First-principles data

crystal & case & theory & remark & E_q − ½(E_(q−1) + E_(q+1)) (> 0: charge state q never stable) [eV] \\
\hline
amorphous multicomponent oxide with In, Ga and Zn cations in a mole ratio of 4:1:1 & O vacancy holding one H (charge 0; as H on metal; the missing O was bonded to 2 In, 1 Ga and 1 Zn; nearest metals Zn at 2.0 Å, In at 2.3 Å, In at 2.3 Å, Ga at 2.3 Å and Ga at 3.3 Å) & hybrid DFT (HSE06) & not checked against measurements; a learned potential made the glass; it may ionize in a larger cell & 0.53 \\
amorphous InGaZnO4 of low density (4.75 g/cm³) & O vacancy holding two H (charge +1; as two H on metals; the missing O was bonded to 2 In and 1 Ga; nearest metals Ga at 1.7 Å, In at 2.0 Å, In at 2.4 Å, Ga at 3.3 Å and Zn at 3.9 Å) & hybrid DFT (HSE06) & not checked against measurements; a learned potential made the glass; the structure isn't a minimum in HSE06 & 2.23 \\
amorphous In-Ga-Zn oxide (In:Ga:Zn = 1:4:1) & O vacancy (charge +1; the missing O was bonded to 2 Ga and 1 Zn; nearest metals Zn at 1.8 Å, Ga at 1.8 Å, Ga at 2.3 Å, Zn at 3.5 Å and In at 3.6 Å) & hybrid DFT (HSE06) & not checked against measurements; a learned potential made the glass & 0.63 \\
amorphous indium-zinc oxide (1:2 In:Zn) & O vacancy (charge +1; the missing O was bonded to 2 In and 2 Zn; nearest metals In at 2.0 Å, Zn at 2.1 Å, In at 2.2 Å, Zn at 2.9 Å and Zn at 3.5 Å) & hybrid DFT (HSE06) & not checked against measurements; a learned potential made the glass; it may ionize in a larger cell & 0.79 \\